Computed values

Formula	Space group	System	Method	Remark	Result	lab value
Mo$_{6}$Al$_{7}$	R$\bar{3}$m, no. 166	-	r2SCAN+rVV10	-	computed band gap E$_{g}$ 0.00 eV	-
Ba$_{2}$PdS	R$\bar{3}$m, no. 166	-	HSE06	-	cell volume per atom 34.0 Å³/atom	-
Ti$_{3}$MoMn$_{4}$	Fmmm, no. 69	-	SevenNet-0 (machine-learned potential)	-	modulus of rigidity (Hill average) 59.68 GPa; aggregate Young's modulus Y (VRH) 162.0 GPa; ν (Hill average) 0.357; isotropic aggregate V$_{P}$ 6.122 km s⁻¹; polycrystalline shear wave velocity 2.884 km s⁻¹; θ$_{D}$ from the mean sound velocity 408.0 K	-
TiTaMo4	F-43m	-	LDA	-	N(E) within ~0.2 eV of E$_{F}$ 0.759 states/eV per atom	-
Ti$_{2}$ZrSe$_{2}$Te$_{4}$	P3m1, no. 156	(0001) in-plane biaxial strain of +0.8%	r2SCAN+SOC	-	N(E) within ~0.2 eV of E$_{F}$ 0.523 states/eV per atom	-
Li$_{4}$NI	P4/nmm, no. 129	-	rev-vdW-DF2	doubtful	unit cell dimension c 3.930 Å	-
Mn$_{2}$SbBi	R$\bar{3}$m, no. 166	-	PBEsol+DMFT	-	largest screened d-shell local moment in the paramagnetic phase 3.710 Bohr magnetons; largest equal-time local magnetic moment of any d shell 3.818 Bohr magnetons	-
KAgCdS$_{2}$	P2/c, no. 13	-	PET-OMAD-S (machine-learned potential)	-	lowest Γ-point phonon frequency excluding acoustic modes (imaginary reported as negative) 23.90 cm-1	-
Ni2In-type CaH2	P63/mmc	started as Cmcm	RPA@r2SCAN	-	heat of formation -0.56 eV per atom	CaH2 (Pnma): formation enthalpy = -189 kJ/mol (298.15 K)
HfVMo$_{2}$N$_{4}$	P3m1, no. 156	(0001) in-plane biaxial strain of -0.5%	SevenNet-0 (machine-learned potential)	-	cell volume per atom 10.2 Å³/atom	-
Y6Si2PTe3	C2/m	+2% biaxial strain in the (001) plane	r²SCAN	-	cell volume per atom 27.7 Å³/atom	-
K$_{2}$MnBr$_{4}$	I4/mmm, no. 139	-	HSE06	not the ground state	heat of formation -1.67 eV per atom	-